Computed values

originally adsorbate-free Si(100) with buckled dimer rows in p(2×2) order, with 10.2 N nm⁻² added by adsorption, 1.18 nm² surface cell; r2SCAN+rVV10 (remark: a rebuilt layer, which a real surface needn't reach; from a provisional projection); ICOHP_avg(N–Si) for introduced N bound to 3 Si (the highest of them more than 0.6 Å above that N): -7.40 eV; mean N–Si bond index ICOBI for added N located more than 0.6 Å below the topmost of its 3 bonded Si: 0.79